## YSc2InN4 in I4/mmm, -0.8% uniaxial strain along [110]
GGA-PBEsol results
electron band mass: 0.31 m0

## CoCr2O5 in P21
r²SCAN results
maximum atom-resolved spin moment: 2.850 Bohr magnetons